Simulation summary

We ran HSE12s on Cu2LaMg (Fm-3m) (biaxially strained by +3.6% in the (111) plane, cell otherwise fixed) and found that its calculated band-gap energy is 0.00 eV.
When AgZnVS3O (P1) is calculated with HSE, the calculated band-gap energy is 1.62 eV.
We ran r2SCAN0 on RuCaO4 (I4_1/a) (+0.5% (001) biaxial strain) and found that its calculated band-gap energy is 3.26 eV.
When Sr3Ra3S2O4 (P-1) is calculated with r2SCAN+rVV10, the calculated band-gap energy is 2.51 eV.